Calculated properties

DD-PBE0 on HSE06 geometries gives the complex formed by a missing Ga atom and H in an interstitial position (V_Ga–H_i) in GaN (gallium nitride) (charge 0, spin 1, about Cs symmetry, nucleus: Ga with 4 N at 1.93 to 1.95 Å, 1.93 Å from the atom with the most spin, mean of 2 alike, the higher in isotropic coupling's size of 2 such) a ⁶⁹Ga quadrupole coupling constant of 11.1 MHz and a Voronoi atomic spin population ρ of -0.004 electrons.